Ba3Zn2As2O2 [R-3m] by DFT-r2SCAN -> ρ$_{calc}$ 5.88 g/cm3, energy above the lowest-energy combination of other phases 81 meV atom⁻¹, E$_{coh}$ per atom 3.91 eV per atom
MoRe2Si [Fm-3m] by DFT-r2SCAN -> ρ$_{calc}$ 14.55 g/cm3, E$_{coh}$ per atom 6.37 eV per atom, density of states at the Fermi level 0.531 per eV per atom